First-principles data

Compound & Space group & Case & Theory & Calculated energy band gap [eV] \\
\hline
Ge6SSeTe4 & P3m1 & (0001) biaxial strain, ε = -2% & LC-ωPBE & 3.44 \\
rhombohedral Bi$_{2}$S$_{2}$Se & R$\bar{3}$m & uniaxial strain ∥ [1$\bar{1}$00]: +0.8% & rMGGAC & 1.43 \\
monoclinic NbP$_{2}$ & C2/m & (001) biaxial strain, ε = +1% & HSEsol & 0.00 \\
cubic AlLiCs$_{2}$Cl$_{6}$ & Fm$\bar{3}$m & at 1.5 GPa & GW (G0W0 from HSE06) & 7.13 \\